Simulation summary

Task: estimate the DFT-HSE06 result for a magnesium substitutional on aluminum (Mg_Al) in B3 AlSb (in the q = -1 charge state).
Answer: Mg–Sb distance to the 4 nearest Sb neighbors 2.74 Å and radial force constant kr between Mg and each of its 4 nearest Sb neighbours 4.2 eV/Å²